{"formula": "adsorbate-free W(110)", "case": "surface W atom (bonded to 10 W, and to C of the adsorbate; 0.1 Å above the adsorbate-free surface's top heavy atom; one of 2 alike) beside the adsorbed product of the step CoCp(CO)2 → Co(C5H5)(CO)* + CO*, adsorbed at a surface density of 0.88 × 10¹⁴ per cm²", "xc": "r²SCAN on r²SCAN+rVV10 geometries", "remark": "the product may have lower forms", "ground-state Bader charge of W [e]": 0.29, "Bader charge of W with the core hole (hole charge included) [e]": -0.29, "range (max − min) of W 4f7/2 shifts over like atoms in the initial-state approximation [eV]": 0.17}